Crystal  Space group  Case  Method  Remark  Conduction band minimum below the vacuum level [eV]
NaAuI3(010) slab  C2/m  8.1 Å slab  WC  -  5.38
Ca2RhF8(001) slab  C2/m  4.2 Å slab  r2SCAN+D3(BJ)  -  7.79
ordered Cd0.2Zn0.8S0.6Te0.4(010) slab  Imm2  8.1 Å slab  HISS+SOC  -  3.44
SrS2O6  -  Cl substituting for S in a sheet, 25% Cl  hybrid DFT (HSE06)  doubtful  4.79
MgMnBi2S4Br2(110) slab  C2/m  11.1 Å slab  HISS  not the ground state  3.83
Pb3Se2Te  P2/m  (110) surface, 11.4 Å film  DFT (r2SCAN)  -  4.06
ordered Ga2Se1.5Te1.5(010) slab  Cm  6.1 Å slab  WC  -  3.83
AuCoS2(010) slab  P2/c  16.6 Å slab  HSEsol  -  4.78
HgSe(100) slab  Pmmn  10.8 Å slab  hybrid DFT (HSE06)  -  4.72
BaAlSnH(11-20) slab  P3m1  11.4 Å slab  DFT (PBEsol)  -  3.57
AlPSe3  R3  sheet, 4 layers  DFT (LDA)  doubtful  4.29
TaGaOCl4  -  ultrathin sheet  HISS  -  4.72
Bi2S3  R-3c  (0001) surface, 6.2 Å film  hybrid DFT (HSE06)  -  3.65
NiTaO4  I41md  (100) surface, 9.8 Å film  r2SCAN+rVV10  -  7.12
AuInTe2(100) slab  P2_1  20.5 Å slab  DFT (PBEsol)  -  4.75
KBaSb(11-20) slab  P6_3/mmc  11.9 Å slab  hybrid DFT (HSE06)  -  2.18